Calculated properties

| Compound | System | Functional | Hirshfeld charge on the Cr atom [e] | Hirshfeld charge on each O atom [e] | Hirshfeld charge on the lone H on the central Cr [e] | Hirshfeld charge on the dimethylamido ligand [e] |
|---|---|---|---|---|---|---|
| gaseous CrO2H(NMe2) | name: (dimethylamido)hydridodioxochromium | ωB97X-D3(BJ) | 0.64 | -0.33 | -0.08 | 0.10 |